Computed values

GaAs₃O₉ in Cc, No. 9 was studied in r2SCAN meta-GGA, where its refractive index n for polarisation along θ = 18° from z, φ = 0° from x equals 1.755, its n_b equals 1.772 and its refractive index n for polarisation along θ = 72° from z, φ = 180° from x equals 1.777.
Within r2SCAN meta-GGA, Li₈GeO₆ in P6₃cm, No. 185 is found to have an ordinary index of refraction n_o (E ⊥ c) of 1.659 and a n (E ∥ c) of 1.664.